First-principles data

Formula & Space group & Theory & Result \\
\hline
orthorhombic AlIrZr & Amm2 & r2SCAN meta-GGA & average volume of zirconium atoms by Bader partitioning 14.5 Å^3; average volume of iridium atoms by Bader partitioning 24.9 Å^3; average volume of aluminum atoms by Bader partitioning 11.2 Å^3 \\
LiBaBiS3 & Pnma & HSE06 hybrid DFT & theoretical band gap E_g 2.1 eV \\